NaLi$_{2}$Rh$_{3}$O$_{6}$ in C2/m by r²SCAN => electrons per atom (filled shells, Rh 4d) 7.4, band centre from the valence band top (filled shells, Rh 4d) -2.42 eV, electrons per atom (filled shells, O 2p) 5.0, band centre from the valence band top (filled shells, O 2p) -4.51 eV